First-principles data

a-SiO2 with 4.1 surface OH sites per nm², etch step (*O)2SiF2 + SF4(g) → (*O)SiF3 + *OSF3 (SF4 breaking the Si-O back bond; once the site has reacted with 1 HF), at the Si atom initially bonded to two F (1.57, 1.58 Å) and two O (1.59, 1.61 Å), 1.61 Å bond cleaved, 1.45 nm² surface cell by r²SCAN+rVV10 (remark: this method missed its lab check on barriers; a higher saddle may lie on the way; a lower path may exist; one patch of a glass that a learned potential made; one site of one small amorphous model; the surface is metastable, as it has a lower form) -> activation barrier (from the adsorbed state) 0.63 eV, transition-state energy (relative to the separated reactants) 0.02 eV, reverse barrier 0.40 eV